compound, symmetry, method, energy of formation [eV per atom]
Bi3AsSe2, C2/c, r2SCAN+rVV10, -0.13
MnInCrS4, Imma, DFT (r2SCAN), -0.98
Ba2CuO2F, R-3m, DFT (r2SCAN), -2.58
Pd2CuGe, Cmcm, DFT (r2SCAN), -0.32